First-principles data

| crystal | case | theory | remark | potential energy (relative to the slab at rest and the projectile far away) [eV] |
|---|---|---|---|---|
| bare Mo(110) slab | one impact of a neutral 50 eV Ar atom, θi = 55° from the normal, impact parameters b1 = 1.26 Å and b2 = 1.00 Å (both top-layer Mo), Ts = 0 K, at F_max on the projectile | DFT (r2SCAN) | not checked against measurements; one trajectory, not a mean | 18.90 |
| bare TiN(100) slab | one impact of a neutral 50 eV Ar atom, incidence along the surface normal, lateral distance 1.08 Å to an N at the top and 1.12 Å to a Ti 0.2 Å below the top, slab temperature 0 K, at peak projectile force | RPBE on r2SCAN geometries | not checked against measurements; one trajectory, not a mean | 23.69 |